First-principles data

With vdW-DF3-opt1, we obtain for a neutral Ir vacancy in Sr2Ir3Rh in R-3m (24-atom cell, from the pure elements) (remark: doubtful: it includes the strain energy of another functional's geometry) a defect formation energy of 1.39 eV. With LAK, we obtain for neutral V_Rb in I1 O1 Rb3 in P63/mmc (relative to the pure elements, supercell of 30 atoms) (remark: doubtful: it includes the strain energy of another functional's geometry) a defect formation energy of 1.96 eV. With mBEEF, we obtain for neutral V_Ti (site 4 of 4) in Bi1 In1 Ti6 in Amm2 (relative to the pure elements, supercell of 32 atoms) (remark: doubtful: it includes the strain energy of another functional's geometry) a defect formation energy of 1.31 eV. Calculations on neutral Ni_V in Ni3 V1 Zr2 in R-3m (relative to the pure elements, supercell of 24 atoms) with r²SCAN yield a defect formation energy of -0.79 eV. With r2SCAN+SOC, we obtain for neutral Ca_i in Al8 Ba1 Ca3 in Cm (relative to the pure elements, supercell of 36 atoms) (remark: doubtful: it includes the strain energy of another functional's geometry) a defect formation energy of 3.81 eV. With AM05, we obtain for neutral V_Sr in Ga1 Si1 Sr1 in I41md (relative to the pure elements, supercell of 30 atoms) (remark: doubtful: it includes the strain energy of another functional's geometry) a defect formation energy of 3.35 eV. With SOGGA11, we obtain for neutral Au_i in Au10 Sr1 Zn2 in P-1 (relative to the pure elements, supercell of 26 atoms) (remark: doubtful: it includes the strain energy of another functional's geometry) a defect formation energy of 1.43 eV. With PET-OMAD-S (machine-learned potential), we obtain for neutral V_Cu in Ag1 Cu2 Pd3 in P4/mmm (relative to the pure elements, supercell of 24 atoms) a defect formation energy of 1.35 eV. With PBEsol, we obtain for a neutral W vacancy in TaW2Mo5 in I4/mmm (32-atom cell, from the pure elements) a defect formation energy of 3.98 eV. With LDA, we obtain for neutral V_Y in Cu1 Ge2 Mg3 Y3 in P-62m (relative to the pure elements, supercell of 27 atoms) (remark: doubtful: it includes the strain energy of another functional's geometry) a defect formation energy of 3.19 eV. With LAK, we obtain for a neutral Se interstitial in NiAs-type MgSe in P63/mmc (36-atom cell, Se-rich) (remark: doubtful: it includes the strain energy of another functional's geometry) a defect formation energy of 2.69 eV. Calculations on a neutral Ga-on-In antisite (site 2 of 3) in ScIn6GaN8 in C2/m (32-atom cell, from the pure elements) with HSE06 (remark: doubtful: it includes the strain energy of another functional's geometry) yield a defect formation energy of -0.32 eV.